DFT results

PBEsol gives the (110) facet of Ta5Mo4Ni in P4/mmm, no. 123 (4.5 Å film) a work function of 4.59 eV.

HSE06 gives P(Zn) in stannite-type Cu2ZnGeS4 (1 in 4) a calculated gap between filled and empty levels of 0.000 eV and a calculated widest gap near the Fermi level of 0.212 eV. In experiments on undoped Cu2ZnGeS4 (stannite, I-42m), the band gap is 2.25 eV (300 K, direct).

optB88-vdW gives NbW2MoTe8 in P3m1, no. 156 a density of states within about 0.4 eV of the Fermi level of 0.328 states/eV per atom.

HSEsol gives CdBeZnHgTe4 in I-4, no. 82 a mean electron effective mass of 0.12 electron masses.

r2SCAN+D3(BJ) gives In(Si) in SiBiSe3 in R-3, no. 148 (1 in 6) a calculated widest gap near the Fermi level of 0.691 eV and a calculated gap between filled and empty levels of 0.000 eV.

TASK predicts that TaVMo2O11 in R3m (remark: doubtful) has a hole mass (harmonic mean over directions) of 2.729 m_e.

MACE-MPA-0+D3(BJ) (machine-learned potential) gives Hg substituting for Cd in wurtzite-stannite Cu2CdGeS4 in Pmn21 (1 in 4) a substitution energy of 0.88 eV.

PBEsol predicts that Pb(In) in Zn2In3AlO8 in R-3m, no. 166 (1 in 6) has a substitution energy of 2.69 eV.

PBEsol predicts that the (11-20) facet of Mo2GaB in P6_3/mmc, no. 194 (7.7 Å film) has a density of states within about 0.2 eV of the Fermi level of 0.647 states/eV per atom.

rMS-RPBEl predicts that As substituting for Cu in Cu3N in Pm-3m (4.17% As) (remark: doubtful: the cell isn't fully relaxed) has a calculated gap between filled and empty levels of 0.000 eV.

HLE16 predicts that Cu(Cd) in MgCdZn2O4 in I-4, no. 82 (1 in 5) has a net spin moment of the cell of 0.999 μB and a largest spin moment on one atom of 0.469 μB.

LDA gives Sn3ReSe8 in Cm, no. 8 a density of states within about 0.4 eV of the Fermi level of 0.353 states/eV per atom.